First-principles data

[DFT-HSE06] RaMg₂S₃ [#71]: calculated minimum vertical band gap = 3.685 eV
[DFT-PBEsol] FeNi₂GeO₆ [#146], neutral vacancy on the Ge sublattice (V_Ge), 40-atom supercell (remark: doubtful): density of states within about 0.4 eV of the Fermi energy = 0.569 states/eV per atom, degree of spin polarisation around E_F = -10.36 %, cell spin magnetic moment = 8.496 μ_B, largest on-site spin moment = 3.674 μ_B
[DFT-HSE06] Sc₆IrTe₂ [#157], Se replacing Te (Se_Te), sublattice concentration 1/12: density of states within about 0.4 eV of the Fermi energy = 0.584 states/eV per atom
[DFT-PBEsol] Pt₂AgCuAl₄ [#25]: density of states within about 0.4 eV of the Fermi energy = 0.266 states/eV per atom
[vdW-DF-cx] CrIrNi [#11], (010) face, d_slab = 10.4 Å: E_vac − E_F = 5.02 eV
[DFT-HSE06] La₄YSe₅ [#139], (110) face, d_slab = 11.9 Å (remark: doubtful: it includes the strain energy of another functional's geometry): surface formation energy = 0.49 J m⁻²
[DFT (LDA)] MgCu₂Zn₆ [#12]: density of states within about 0.4 eV of the Fermi energy = 0.278 states/eV per atom
[DFT-r2SCAN] Cu₂P [#129], (101) face, d_slab = 12.2 Å: density of states within about 0.2 eV of the Fermi energy = 0.299 states/eV per atom
[HISS] BeZnS₂ [#8], (010) face, d_slab = 3.6 Å: EA = 2.28 eV
[MACE-MPA-0 (machine-learned potential)] PtNi₂CuAl₂ [#99]: lowest ω_opt(Γ) (< 0 if imaginary) = 103.0 cm-1
[r2SCAN+SOC] ZrTi₃Pd₄In₂Sb₂ [#5]: calculated E_gap = 0.51 eV
[DFT-HSE06] Ni₂GaP, slab model of the (010) surface, ~8 Å thick, indexed on the ordered crystal's axes, outermost P replaced by As: E_vac − E_F = 4.86 eV
[HSE06+D3(BJ)] PtNb₂S₄Se₂ [#12]: enthalpy of formation = -0.98 eV per atom
[DFT-PBEsol] lead tetroxide (Pb₃O₄) [#55], (100) face, d_slab = 10.2 Å: calculated E_gap = 1.30 eV; vs experiment: bulk Pb3O4 (red lead, P42/mbc): band gap = 2.14 eV
[rVV10] Cu₃AlIn₂Se₆ [#5]: calculated density = 5.431 g/cm3, mean NN distance = 2.552 Å, cell length a = 12.53 Å, length of lattice vector b = 5.803 Å, unit-cell parameter c = 8.058 Å, angle β between the conventional lattice vectors a and c = 106.0 °
[DFT-HSE06] Sn₆Sb₂TeSe₃ [#2], neutral vacancy on the Sn sublattice (V_Sn) (next to 3 Sb and 3 Se), 36-atom supercell (remark: doubtful: the cells may differ in a second way, such as a distortion that only some of them made, so their differences needn't come from the stated change): density of states within about 0.4 eV of the Fermi energy = 0.361 states/eV per atom
[PET-OMAD-S (machine-learned potential)] LaPdZnGe2 [I-4m2]: cell volume per atom = 18.8 Å³/atom
[DFT-PBEsol] CsCuZnSe₂ [#67]: polycrystalline shear modulus in the Voigt-Reuss-Hill approximation = 11.28 GPa, Young's modulus E in the Hill approximation = 29.17 GPa, Poisson's ratio (Voigt–Reuss–Hill average) = 0.293
[vdW-DF2] Pb5SSe2Te2 [Immm] (remark: doubtful): m_h* (harmonic average over directions) = 0.128 m₀
[DFT-HSE06] CaCrO₃, slab model of the (001) surface, thickness ≈ 8 Å, S substituted for the outermost O: ionisation energy = 6.10 eV
[PET-OMat-S+D3(BJ) (machine-learned potential)] Ga₃Al₅As₇Sb [#8], neutral vacancy on the Al sublattice (V_Al) (site 2 of 5), vs. pure elements, 32 atoms/cell: formation enthalpy = 2.90 eV
[DFT-PBEsol] EuZn [#123]: cell length a = 3.643 Å, unit-cell parameter c = 3.664 Å
[r2SCAN+rVV10] V₃WCr [#12], (001) face, d_slab = 11.7 Å: density of states within about 0.2 eV of the Fermi energy = 0.934 states/eV per atom
[PET-OMAD-S (machine-learned potential)] ordered Hf₀.₈Ti₀.₂N [#87], (100) face, d_slab = 3.5 Å: surface formation energy = 2.08 J m⁻²
[HISS] YSc₄ [#139], (110) face, d_slab = 4.7 Å (remark: doubtful: it includes the strain energy of another functional's geometry): surface formation energy = 0.99 J m⁻²
[DFT-PBEsol] Tc₂P₃ [#12], neutral vacancy on the P sublattice (V_P) (site 3 of 3), 30-atom host supercell, P-rich regime: formation enthalpy = 2.11 eV
[rVV10] HgTeSe2 [C2/m], sheet, 3 layers: ionisation energy = 5.05 eV
[DFT-HSE06] Sc₂Co₂Si [#15] (remark: doubtful: it includes the strain energy of another functional's geometry): enthalpy of formation = -0.37 eV per atom
[r2SCAN+rVV10] Ni₉Zn₂Sb [#123], neutral vacancy on the Sb sublattice (V_Sb), 48-atom supercell: density of states within about 0.4 eV of the Fermi energy = 0.812 states/eV per atom, degree of spin polarisation around E_F = -54.72 %, cell spin magnetic moment = 14.95 μ_B, largest on-site spin moment = 0.549 μ_B
[DFT-r2SCAN] ThCoSb [#216], neutral vacancy on the Sb sublattice (V_Sb), 48-atom supercell: cell spin magnetic moment = 1 μ_B, largest on-site spin moment = 0.056 μ_B
[SevenNet-l3i5 (machine-learned potential)] Sn₂Si₃C₂Ge₃ [#119], Pb replacing Si (Pb_Si) (next to 4 C), sublattice concentration 1/15: ΔE_sub = 0.65 eV
[DFT-HSE06] PbSnS₂ [#14], ultrathin sheet, 1 monolayer: calculated E_gap = 2.30 eV; vs experiment: bulk PbSnS2 (Pnma): optical gap = 1.05 eV